r²SCAN+U gives V₂NiO₆ (space group #15) a per-axis rms displacement of Ni atoms from equilibrium at 298 K of 0.085 Å, a per-axis rms displacement of V atoms from equilibrium at 298 K of 0.089 Å and a per-axis rms displacement of O atoms from equilibrium at 298 K of 0.118 Å.